T-phase (P42/nmc) HfO₂ (001) film with 2 layers of metal ions and vacuum on both sides, H₂O adsorbed on both surfaces at 2 per 25 Å² each, indexed to lattice parameters 3.6, 3.6 and 5.2 Å / one-shot HSE06 on r2SCAN+rVV10 orbitals and geometries (remark: not checked against measurements; it may have no barrier to the lower form; the bare film was held to its symmetry; sensitive to the arrangement of H; only metastable) / IP − IP_bare (each from the bulk valence band edge and averaged over both faces): -2.00 eV
isolated slab with 8 metal-atom layers built from bulk antipolar Pbca ZrO₂ in the (201) orientation, H₂O adsorbed on both surfaces at 6 per 75 Å² each, indexed to lattice parameters 10.1, 5.3 and 5.1 Å / one-shot HSE06 on r2SCAN+rVV10 orbitals and geometries (remark: not checked against measurements; some molecules are loosely bound and turn easily; sensitive to the arrangement of H) / IP − IP_bare (each from the bulk valence band edge and averaged over both faces): 0.70 eV
(100) slab in vacuum with 6 cation layers cleaved from bulk α-PbO₂-type TiO₂ (space group Pbcn), HF adsorbed on both surfaces at 1 per 27 Å² each, indexed to lattice parameters 4.5, 5.5 and 4.9 Å / one-shot HSE06 on r2SCAN+rVV10 orbitals and geometries (remark: not checked against measurements; sensitive to the arrangement of H) / IP − IP_bare (each from the bulk valence band edge and averaged over both faces): 0.15 eV
freestanding (101)-oriented Hf₀.₅Zr₀.₅O₂ thin film 8 cation layers thick, cut from the ferroelectric orthorhombic Pca2_1 phase, polar axis c, Hf and Zr in alternate planes, with 1 × (O replaced by N on the positive face and H⁺ added on the negative face) per 37 Å² cell / HSE06 on r2SCAN+rVV10 geometries (remark: not checked against measurements; the bare film is only metastable; sensitive to the arrangement of H) / IP − IP_bare (each from the bulk valence band edge and averaged over both faces): -0.28 eV